A neutral chromium-on-lanthanum antisite (CrLa) in LaCr2BO6 (R32, #155) (periodic cell with 40 atoms) was studied in GGA-PBE, where its total magnetic moment per cell equals 3 μB and its highest spin moment of any atom equals 2.628 μB. Within GGA-PBE, a neutral Zn vacancy in Mg2ZnO3 (P-3m1) (24-atom cell) is found to have a total magnetic moment per cell of 2 μB and a highest spin moment of any atom of 0.200 μB. N substituting for O (next to 2 Sn) in Ba3Ti2SnO9 (Cmm2) (11.1% N) was studied in GGA-PBE, where its total magnetic moment per cell equals 1 μB and its highest spin moment of any atom equals 0.614 μB. Within vdW-DF, a sulfur substitutional on chlorine (SCl) in K2PtCl4 (P4/mmm, #123) (1/16 substitution) is found to have a total magnetic moment per cell of 1 μB and a highest spin moment of any atom of 0.590 μB. An indium substitutional on tin (InSn) (site 1 of 2) in MgCdSn2O6 (R3, #146) (1/8 substitution) was studied in GGA-PBEsol, where its total magnetic moment per cell equals 0.999 μB and its highest spin moment of any atom equals 0.082 μB. Within GGA-PBEsol, a germanium substitutional on arsenic (GeAs) (site 1 of 4) in In5PAs4 (R3m, #160) (6.25% Ge doping) (remark: doubtful: the moment doesn't fit the electron count, so bands are partly filled on this k-mesh) is found to have a total magnetic moment per cell of 0.554 μB and a highest spin moment of any atom of 0.080 μB. Within PBE0, a neutral selenium-on-iodine antisite (SeI) in SbSeI (P2_1/c, #14) (periodic cell with 36 atoms) (remark: doubtful) is found to have a total magnetic moment per cell of 1 μB. Within GGA-PBE, a tin substitutional on antimony (SnSb) in Ga4P2AsSb (R3m, #160) (1/4 substitution) (remark: doubtful: the moment doesn't fit the electron count, so bands are partly filled on this k-mesh) is found to have a total magnetic moment per cell of 0.630 μB and a highest spin moment of any atom of 0.061 μB. C substituting for N (site 1 of 2) in beta-Si3N4 (P63/m) (1 in 16) was studied in GGA-PBEsol, where its total magnetic moment per cell equals 1 μB and its highest spin moment of any atom equals 0.221 μB. Within mBJ, Se substituting for N (site 3 of 4) in GeSi2N4 (P21/m) (1 in 16) is found to have a total magnetic moment per cell of 1 μB and a highest spin moment of any atom of 0.312 μB. Within PBE+D3, a neutral missing aluminum atom (VAl) (site 1 of 4) in Al4Te2SeS (P3m1, #156) (periodic cell with 32 atoms) (remark: doubtful) is found to have a total magnetic moment per cell of 0.442 μB and a highest spin moment of any atom of 0.077 μB. Within PBE+D3(BJ), a neutral missing nitrogen atom (VN) in Li4NF (I4_1/a, #88) (periodic cell with 24 atoms) is found to have a total magnetic moment per cell of 0.958 μB and a highest spin moment of any atom of 0.021 μB. Bi substituting for Te (site 2 of 3) in Cd5HgS3Te3 (P3m1) (1 in 9) was studied in GGA-PBEsol (remark: doubtful: the moment doesn't fit the electron count, so bands are partly filled on this k-mesh), where its total magnetic moment per cell equals 0.620 μB and its highest spin moment of any atom equals 0.102 μB. Within r²SCAN, Ga substituting for Si (site 1 of 2) in LuSi2NbO8 (I-4m2) (1 in 6) (remark: doubtful) is found to have a total magnetic moment per cell of 0.999 μB. Within r²SCAN, Ag substituting for Cd in α-CdSO4 (Pmn21) (1 in 4) (remark: doubtful) is found to have a total magnetic moment per cell of 0.333 μB and a highest spin moment of any atom of 0.168 μB. Within r²SCAN, a neutral missing iron atom (VFe) (site 2 of 2) in SrFe2P4O14 (P-1, #2) (periodic cell with 42 atoms) (remark: not the ground state) is found to have a total magnetic moment per cell of 12 μB and a highest spin moment of any atom of 3.880 μB. A neutral I vacancy in NaAg2Br2I (P3m1) (24-atom cell) was studied in PBE+D3(BJ) (remark: doubtful: the moment doesn't fit the electron count, so bands are partly filled on this k-mesh), where its total magnetic moment per cell equals 0.555 μB and its highest spin moment of any atom equals 0.124 μB. A neutral sulfur-on-tungsten antisite (SW) in WMoSSe3 (P3m1, #156) (periodic cell with 24 atoms) was studied in vdW-DF-C09 (remark: doubtful), where its total magnetic moment per cell equals 0.000 μB. Within PBE+D3(BJ), a neutral missing hydrogen atom (VH) in B2 CsH (periodic cell with 32 atoms) is found to have a total magnetic moment per cell of 1.001 μB and a highest spin moment of any atom of 0.015 μB. A carbon substitutional on nitrogen (CN) (next to 4 Si) in GeSi5N8 (R-3m, #166) (1/16 substitution) was studied in GGA-PBE (remark: doubtful), where its total magnetic moment per cell equals 0.359 μB and its highest spin moment of any atom equals 0.126 μB. A neutral molybdenum-on-tellurium antisite (MoTe) in W3MoSe6Te2 (P-6m2, #187) (periodic cell with 36 atoms) was studied in rev-vdW-DF2 (remark: doubtful: the moment doesn't fit the electron count, so bands are partly filled on this k-mesh), where its total magnetic moment per cell equals 1.625 μB and its highest spin moment of any atom equals 0.883 μB. A gallium substitutional on titanium (GaTi) in TiO2-II (25% Ga doping) was studied in DFT-LDA, where its total magnetic moment per cell equals 1 μB and its highest spin moment of any atom equals 0.243 μB. A bismuth substitutional on tellurium (BiTe) (4-fold site) in CsCaYTe3 (Cmcm, #63) (1/18 substitution) was studied in GGA-PBE, where its total magnetic moment per cell equals 1.002 μB and its highest spin moment of any atom equals 0.320 μB. Within GGA-PBE, a magnesium substitutional on sodium (MgNa) in Suzuki phase Na6MnCl8 (8.33% Mg doping) (remark: doubtful: the moment doesn't fit the electron count, so bands are partly filled on this k-mesh) is found to have a total magnetic moment per cell of 9.111 μB and a highest spin moment of any atom of 4.120 μB. A neutral missing aluminum atom (VAl) in wurtzite AlN (periodic cell with 48 atoms) was studied in r²SCAN, where its total magnetic moment per cell equals 3 μB and its highest spin moment of any atom equals 0.484 μB. A neutral Al interstitial in CsAlO2 (Fd-3m) (32-atom cell) was studied in GGA-PBEsol, where its total magnetic moment per cell equals 1 μB and its highest spin moment of any atom equals 0.458 μB. Within GGA-PBE, Zn substituting for Co in AgCoO2 (P63/mmc) (8.33% Zn) (remark: doubtful) is found to have a total magnetic moment per cell of 1 μB and a highest spin moment of any atom of 0.322 μB. Fe substituting for Mo in MoSe2 (P63/mmc) (under -2% of biaxial strain in the (0001) plane, 1 in 8) was studied in vdW-DF2, where its total magnetic moment per cell equals 2 μB and its highest spin moment of any atom equals 1.882 μB. Within r2SCAN+rVV10, a neutral F interstitial in KAuF4 (I4/mcm) (24-atom cell) is found to have a total magnetic moment per cell of 1 μB and a highest spin moment of any atom of 0.416 μB. An antimony substitutional on selenium (SbSe) (site 2 of 3) in Mo2SSe3 (P3m1, #156) (1/12 substitution) was studied in DFT-LDA (remark: doubtful), where its total magnetic moment per cell equals 0.246 μB and its highest spin moment of any atom equals 0.027 μB. Within PW91, a manganese substitutional on cadmium (MnCd) in wurtzite CdTe (P6_3mc, #186) (biaxial ε∥ = +1.6% on (0001), 25% Mn) is found to have a total magnetic moment per cell of 5 μB and a highest spin moment of any atom of 4.512 μB. Within PW91, a neutral missing lithium atom (VLi) (site 2 of 2) in Li2TaNbO6 (R3, #146) (periodic cell with 40 atoms) is found to have a total magnetic moment per cell of 0.999 μB and a highest spin moment of any atom of 0.073 μB.